DFT results

compound & system & method & remark & ground-state charge state in the p-type limit (E$_F$ at the Si VBM) [e] & stable charge q with the Fermi energy at the bottom of the Si conduction band [e] \\
\hline
interfacial Si vacancy (V_Si) at SiO$_2$/Si(001), model 3 & Δz = 7.6 Å into Si from interface 1, site with coordination 4 (all Si) & HISS & one site in one model; shallow levels aren't counted & 1 & -2 \\